DFT results

TiN (Fm-3m, No. 225), tensile loading in the [210] direction, uniaxial stress state | r2SCAN | volume change at 1% tensile strain 0.6 % | volume change at 2.5% tensile strain 1.5 % | volume change at 5% tensile strain 2.9 % | volume change at 7.5% tensile strain 4.4 % | volume change at 10% tensile strain 5.9 %
Au (Fm-3m, No. 225), fully relaxed (001)[110] shear deformation | r2SCAN | volumetric strain at a shear strain of 1.4% 0.0 % | volumetric strain at a shear strain of 3.5% 0.1 % | volumetric strain at a shear strain of 7% 0.4 %
Si (Fd-3m, No. 227), ordered Sn-for-Si substitution (1 per 32 Si sites), I-43m Si31Sn cell, zero net charge, (111)[11-2] shear deformation with all other strains free to relax | r2SCAN | volumetric strain at a shear strain of 1.4% 0.0 % | volumetric strain at a shear strain of 3.5% 0.0 % | volumetric strain at a shear strain of 7% -0.1 % | volumetric strain at a shear strain of 10.5% -0.3 % | volumetric strain at a shear strain of 14% -0.6 % | volumetric strain at a shear strain of 17.5% -1.0 %
AlN (P6_3mc, No. 186), ordered Sc-for-Al substitution (1 per 2 Al sites), B4 parent lattice, cell formula AlScN2, cell symmetry P3m1, total charge 0, complete (0001) planes of Sc, [0001] tensile test under uniaxial stress conditions | r2SCAN | volume change at 1% tensile strain 0.4 % | volume change at 2.5% tensile strain 0.9 % | volume change at 5% tensile strain 2.0 % | volume change at 7.5% tensile strain 3.2 % | volume change at 10% tensile strain 4.5 % | volume change at 12.5% tensile strain 6.1 %
MgO (Fm-3m, No. 225), fully relaxed (111)[1-10] shear deformation | r2SCAN (remark: past the first instability in r2SCAN) | volumetric strain at a shear strain of 17.5% 3.8 % | volumetric strain at a shear strain of 21% 5.3 % | volumetric strain at a shear strain of 24.5% 7.0 % | volumetric strain at a shear strain of 26.2% 7.9 % | volumetric strain at a shear strain of 28% 8.9 % | volumetric strain at a shear strain of 31.5% 10.9 %
Rh (Fm-3m), in hydrostatic tension | r2SCAN (remark: run without spin, though a magnetic state lies lower at the highest stress; past the first instability in r2SCAN) | ΔV/V_0 at an average linear strain of 10% 33.1 % | ΔV/V_0 at an average linear strain of 12% 40.5 % | ΔV/V_0 at an average linear strain of 14% 48.2 % | ΔV/V_0 at an average linear strain of 16% 56.1 % | ΔV/V_0 at an average linear strain of 18% 64.3 %
Si3N4 (P6_3/m, No. 176), β-Si3N4 structure, uniaxial tensile stress along [2-1-10] | r2SCAN | volume change at 23.8% tensile strain 12.7 % | volume change at 25% tensile strain 13.6 %
LiNbO3 (R3c, No. 161), LiNbO3-type, (0001)[1-100] shear, other stress components relaxed | r2SCAN | volumetric strain at a shear strain of 1.4% 0.0 % | volumetric strain at a shear strain of 3.5% 0.2 % | volumetric strain at a shear strain of 7% 0.7 % | volumetric strain at a shear strain of 10.5% 1.6 % | volumetric strain at a shear strain of 12.2% 2.3 % | volumetric strain at a shear strain of 14% 3.0 %
Ir (Fm-3m), under a constant hydrostatic pressure of 4 GPa, in shear on (111) along [11-2], other stresses relaxed, stress and strain counted from the hydrostatic state | r2SCAN (remark: past the first instability in r2SCAN) | volumetric strain at a shear strain of 12.2% 0.8 % | volumetric strain at a shear strain of 14% 1.0 % | volumetric strain at a shear strain of 15.1% 1.1 % | volumetric strain at a shear strain of 17.5% 1.5 %
GaN (P6_3mc, No. 186), ordered In-for-Ga substitution (1 per 6 Ga sites), wurtzite-type, uncharged Ga5InN6 cell in space group P31m, [0001] tensile loading with all other stresses relaxed to zero | r2SCAN | volume change at 13.8% tensile strain 10.4 % | volume change at 15% tensile strain 11.8 %
Mo (Im-3m, No. 229), compressive loading in the [111] direction, uniaxial stress state | r2SCAN (remark: past the first instability in r2SCAN) | volumetric strain (expansion positive) under 12% compressive strain -4.4 % | volumetric strain (expansion positive) under 14% compressive strain -5.0 % | volumetric strain (expansion positive) under 16% compressive strain -5.6 % | volumetric strain (expansion positive) under 18% compressive strain -5.8 % | volumetric strain (expansion positive) under 20% compressive strain -5.9 % | volumetric strain (expansion positive) under 22% compressive strain -6.3 %
BaTiO3 (P4mm), tetragonal perovskite structure, in shear on (010) along [001], other stresses relaxed | r2SCAN (remark: in r2SCAN the structure is unstable, or nearly so, even before it's strained) | volumetric strain at a shear strain of 1.4% 0.4 % | volumetric strain at a shear strain of 1.92% 0.5 % | volumetric strain at a shear strain of 2.4% 0.5 % | volumetric strain at a shear strain of 3.5% 0.7 % | volumetric strain at a shear strain of 7% 1.5 % | volumetric strain at a shear strain of 10.5% 2.9 %
Cu (Fm-3m, No. 225), uniaxial strain ⊥ (100), zero transverse strain | r2SCAN (remark: past the first instability in r2SCAN) | volume change at 18% tensile strain 18.0 % | volume change at 21% tensile strain 21.0 % | volume change at 21.8% tensile strain 21.8 % | volume change at 22.5% tensile strain 22.5 % | volume change at 24% tensile strain 24.0 % | volume change at 27% tensile strain 27.0 %
SiO2 (P3_121, No. 152), α-quartz structure, uniaxial strain perpendicular to the (10-10) plane, in-plane lattice parameters fixed | r2SCAN (remark: past the peak, where the crystal may have given way) | volume change at 37.5% tensile strain 37.5 %
Ru (P6_3/mmc, No. 194), uniaxial strain ⊥ (0001), zero transverse strain | r2SCAN | volume change at 1.2% tensile strain 1.2 % | volume change at 3% tensile strain 3.0 % | volume change at 6% tensile strain 6.0 %
SiC (P63mc), 4H polytype, in shear on (10-11) along [-12-10], other stresses relaxed | r2SCAN | volumetric strain at a shear strain of 21% -0.3 % | volumetric strain at a shear strain of 24.5% -0.5 % | volumetric strain at a shear strain of 28% -0.9 % | volumetric strain at a shear strain of 31.5% -1.5 % | volumetric strain at a shear strain of 35% -2.4 %
GaAs (F-43m, No. 216), (110) biaxial tension, equal in-plane strains, zero out-of-plane normal stress | r2SCAN | ΔV/V_0 at 12% biaxial strain 21.2 % | ΔV/V_0 at 14% biaxial strain 25.2 % | ΔV/V_0 at 16% biaxial strain 29.3 % | ΔV/V_0 at 18% biaxial strain 33.5 % | ΔV/V_0 at 20% biaxial strain 37.9 %
MoSi2 (I4/mmm, No. 139), C11b crystal, stretched equibiaxially in the (001) plane, thickness unconstrained | r2SCAN | ΔV/V_0 at 0.8% biaxial strain 1.3 % | ΔV/V_0 at 2% biaxial strain 3.4 % | ΔV/V_0 at 4% biaxial strain 6.9 % | ΔV/V_0 at 6% biaxial strain 10.5 % | ΔV/V_0 at 8% biaxial strain 14.2 % | ΔV/V_0 at 10% biaxial strain 18.0 %
Ta (Im-3m, No. 229), tensile loading in the [210] direction, uniaxial stress state | r2SCAN | volume change at 1% tensile strain 0.3 % | volume change at 2.5% tensile strain 0.7 % | volume change at 5% tensile strain 1.5 % | volume change at 7.5% tensile strain 2.3 % | volume change at 10% tensile strain 2.9 % | volume change at 12.5% tensile strain 3.8 %
RuAl (Pm-3m), in shear on (123) along [11-1], other stresses relaxed | r2SCAN (remark: run without spin, though a magnetic state lies lower at the highest stress) | volumetric strain at a shear strain of 1.4% 0.0 % | volumetric strain at a shear strain of 3.5% 0.1 % | volumetric strain at a shear strain of 7% 0.2 % | volumetric strain at a shear strain of 10.5% 0.5 % | volumetric strain at a shear strain of 14% 1.0 % | volumetric strain at a shear strain of 17.5% 1.6 %
La2O3 (P-3m1, No. 164), A-type structure, in tension along [0001], other stresses relaxed | r2SCAN | volume change at 1% tensile strain 0.5 % | volume change at 2.5% tensile strain 1.3 % | volume change at 5% tensile strain 2.6 % | volume change at 7.5% tensile strain 3.9 % | volume change at 10% tensile strain 5.3 % | volume change at 12.5% tensile strain 6.7 %
CoSi2 (Fm-3m, No. 225), fluorite lattice, [111] tensile loading under constant 4 GPa hydrostatic confinement, all other strains free to relax, stress and strain as increments from the hydrostatic preload | r2SCAN (remark: the structure may change to another form before the highest stress) | volume change at 22.5% tensile strain 9.9 %
Ge (Fd-3m, No. 227), relaxed [111] tensile loading at a fixed hydrostatic pressure of 4 GPa, with the pressurized crystal as the stress and strain reference | r2SCAN | volume change at 1% tensile strain 0.6 % | volume change at 2.5% tensile strain 1.6 % | volume change at 5% tensile strain 3.4 % | volume change at 7.5% tensile strain 5.3 % | volume change at 10% tensile strain 7.2 % | volume change at 12.5% tensile strain 9.1 %
W (Im-3m, No. 229), fully relaxed (123)[-1-11] shear deformation | r2SCAN | volumetric strain at a shear strain of 1.4% 0.0 % | volumetric strain at a shear strain of 3.5% 0.0 % | volumetric strain at a shear strain of 7% 0.2 % | volumetric strain at a shear strain of 10.5% 0.4 % | volumetric strain at a shear strain of 14% 0.7 % | volumetric strain at a shear strain of 17.5% 1.1 %